First-principles data

Sn$_{2}$Li$_{5}$ (space group R-3m), r2SCAN structure
functional: r2SCAN + SOC + Boltzmann transport with a constant mean free path
remark: the same calculation in r2SCAN missed its lab check
apparent carrier conc. n$_{Hall}$ at 295 K (from magnitude of avg. R$_{H}$): 2.17 ×10²² cm⁻³
Hall mobility at 295 K normalized to a 1 nm mean free path: 1.14 cm²/(V s)